Within rev-vdW-DF2, adsorbed NH$_3$ on Mo(111) is found to have a shortest bond from adsorbate N to surface Mo of 2.29 Å and a longest N-H bond length within the adsorbate of 1.03 Å.

Within RPBE ΔSCF on r2SCAN+rVV10 geometries, an S atom (bonded to 2 C) of gaseous dimethyl sulfide (Me2S) (isolated molecular species) is found to have a core-level S 2p3/2 binding energy (from the vacuum level, calibrated to one measured line) of 168.92 eV and a core-level S 2p3/2 binding-energy shift (relative to S bonded to 2 H in gaseous H2S) of -1.28 eV.

Within ωB97M-V//ωB97X-D3(BJ), cleavage of free SeOF$_2$⁺ into SeOF and F with the charge retained on the F fragment (remark: not checked against measurements) is found to have a dissociation energy at 0 K of 9.32 eV.

Within PW6B95-D3(BJ)//ωB97X-D3(BJ), the gas-phase reaction MoF6 + SiH(NH2)3 → MoHF5 + SiF(NH2)3 (second reactant: a molecular model of a hydride on nitride; surface modeled: silicon nitride) (remark: not checked against measurements) is found to have an activation enthalpy at 298 K (from separated reactants, singlet path) of 15.6 kJ/mol.

Within rev-vdW-DF2, Ge in place of one Al atom in the top plane of the Al-terminated RuAl(100) surface is found to have a height of Ge above the clean surface's top atoms of 0.09 Å, a displacement of Ge from the lattice site of 0.09 Å, a distance from Ge to the nearest Ru of 2.49 Å, a distance from Ge to the nearest Al of 2.93 Å, a Bader charge of Ge of 0.02 e and a largest displacement of a host atom of 0.03 Å.

ZnEt2 adsorbed on Ge(100)-(2×1), with one H on each dimer atom (intact molecule, surface coverage 0.78 nm^-2) was studied in r2SCAN+rVV10 (remark: at best metastable, as a reacted form is lower in r2SCAN+rVV10), where its net Bader charge on the adsorbate equals -0.04 e and its vacuum level shift on adsorption equals 0.03 eV.

Within rev-vdW-DF2//r2SCAN+rVV10, an inhibitor layer of (dimethylamino)trimethylsilane (bound by SiMe3(NMe2) → SiC5H14N* + ½ H2) on clean (100) surface of copper (supercell area of 1.01 nm²) (remark: r2SCAN+rVV10 missed its lab check on layers' densities and losses; the full layer is unfavourable at 200 °C and 100 Pa) is found to have a saturation coverage (until sites run out or further molecules gain over 0.5 eV less than the first) of 2.0 molecules per nm².

The reaction As-As + H2O → As-OH + H-As of one molecule with one As-As bond in a-As$_2$Se$_3$ (at one 2.55 Å bond picked as typical, with the attacked As bonded to 2 Se and 1 As, and the leaving As to 2 Se and 1 As at angles of 101° and 103° to the bond, in the product) was studied in r2SCAN+rVV10 (remark: a learned potential made the glass; the attacked bond doesn't fully break), where its distance from the attacked As to the leaving As equals 2.67 Å, its distance from the attacked As to the molecule's O equals 1.82 Å, its distance from the molecule's O to the transferred H equals 3.18 Å and its distance from the leaving As to the transferred H equals 1.53 Å.

Within HSE06 on r2SCAN geometries, an O atom (neighbours In at 2.09 Å (which has 5 O), Ga at 2.11 Å (5 O), In at 2.28 Å (5 O), In at 2.31 Å (6 O); 2.58 Å from the defect) at an O vacancy (charge +1; the missing O was bonded to 3 In and 1 Ga; nearest metals In at 1.9 Å, In at 2.0 Å, Ga at 2.4 Å, In at 2.8 Å and Zn at 3.3 Å) in non-crystalline In–Ga–Zn oxide with [In]:[Ga]:[Zn] = 2:1:1 (remark: not checked against measurements; a learned potential made the glass; it may ionize in a larger cell; this form is never the stable one in HSE06) is found to have an isotropic ¹⁷O hyperfine coupling of -73.9 MHz, a principal ¹⁷O hyperfine value (smallest in size) of -64.8 MHz, a principal ¹⁷O hyperfine value (middle in size) of -65.0 MHz and a principal ¹⁷O hyperfine value (largest in size) of -91.9 MHz.

Within DFT (r2SCAN), the N_O defect in a-In-Ga-O (In/Ga = 1/1) (at an O site originally bonded to Ga at 1.82 Å, In at 2.03 Å, Ga at 2.11 Å) (remark: a learned potential made the glass; not checked against measurements, and a related check on crystals missed; a single hole may be bound too weakly; one site in one model; includes a lasting rearrangement of the glass) is found to have an effective correlation energy U of -0.21 eV.

The reaction OMe* + BuSH → SBu* + MeOH (BuSH = butanethiol) on (101) face of α-cristobalite (SiO$_2$) bearing 4.9 OCH$_3$ groups per square nanometer (supercell area of 1.63 nm²) was studied in r2SCAN+rVV10, where its H-O distance at the transition state (a bond that the reaction forms) equals 0.98 Å, its S-Si distance at the transition state (a bond that the reaction forms) equals 2.29 Å, its O-Si distance at the transition state (a bond that the reaction breaks) equals 2.01 Å, its H-S distance at the transition state (a bond that the reaction breaks) equals 2.36 Å, its lower bound on the transition state's imaginary frequency equals 49 cm-1 and its zero-point correction to the transition-state energy (relative to the separated reactants) equals 0.12 eV.

LaCo2B2 (I4/mmm) (r2SCAN structure) was studied in DFT (r2SCAN), where its product ρλ of resistivity and mean free path (constant mean free path, along a) equals 16.4 ×10⁻¹⁶ Ω m², its product ρλ of resistivity and mean free path (constant mean free path, along c) equals 12.2 ×10⁻¹⁶ Ω m² and its product ρλ of resistivity and mean free path (constant mean free path, from the conductivity's mean over directions) equals 14.7 ×10⁻¹⁶ Ω m².